We ran DFT (r2SCAN) on a Zn atom (bonded to 3 O; to 4 O without the defect; 1.69 Å from the defect) at an O vacancy (charge 0; the missing O was bonded to 2 In, 1 Ga and 1 Zn; nearest metals Zn at 1.7 Å, Ga at 1.7 Å, In at 2.4 Å, In at 2.4 Å and Ga at 3.3 Å) in amorphous In-Ga-Zn oxide (In:Ga:Zn = 4:1:1) (remark: not checked against measurements; a learned potential made the glass; with the core hole its sign may differ) and found that its ΔEB(Zn 1s, initial state) with respect to the pristine-film Zn average is 1.08 eV and its initial-state Zn 1s core-level binding energy shift relative to the same atom in the defect-free structure is 0.57 eV. When a Zn atom (bonded to 5 O; 2.73 Å from the defect) at two interstitial H from a split H2 (charge 0; as one H on metal and a hydroxyl; the metals nearest to either H are Zn at 1.6 Å, Ga at 2.4 Å, Zn at 2.5 Å, Ga at 2.6 Å and Zn at 2.7 Å) in underdense amorphous InGaZnO₄ of density 5.53 g/cm³ is calculated with DFT (r2SCAN) (remark: not checked against measurements; a learned potential made the glass; with the core hole its sign may differ), the ΔEB(Zn 1s, initial state) with respect to the pristine-film Zn average is -0.70 eV and the initial-state Zn 1s core-level binding energy shift relative to the same atom in the defect-free structure is 0.03 eV. We ran DFT (r2SCAN) on a Zn atom (bonded to 4 O; 2.52 Å from the defect) at interstitial H (charge +1; as a hydroxyl; nearest metals Zn at 2.2 Å, Zn at 2.3 Å, Zn at 2.4 Å, Zn at 2.5 Å and Zn at 2.6 Å) in amorphous In-Zn oxide (In:Zn = 1:5) (remark: not checked against measurements; a learned potential made the glass; without the cell's charged background, about 0.2 eV higher per unit of positive charge; with the core hole its sign may differ) and found that its ΔEB(Zn 1s, initial state) with respect to the pristine-film Zn average is 0.18 eV and its initial-state Zn 1s core-level binding energy shift relative to the same atom in the defect-free structure is 0.04 eV. We ran DFT (r2SCAN) on a Zn atom (bonded to 4 O; 3.52 Å from the defect) at interstitial H (charge -1; as H on metal; nearest metals Zn at 1.6 Å, In at 1.9 Å, In at 3.1 Å, In at 3.3 Å and Zn at 3.5 Å) in amorphous In-Ga-Zn-O (In:Ga:Zn = 2:1:3) (remark: not checked against measurements; a learned potential made the glass; usually not the lowest form at this charge; without the cell's charged background, about 0.2 eV higher per unit of positive charge; with the core hole its sign may differ) and found that its ΔEB(Zn 1s, initial state) with respect to the pristine-film Zn average is -0.14 eV and its initial-state Zn 1s core-level binding energy shift relative to the same atom in the defect-free structure is 0.09 eV.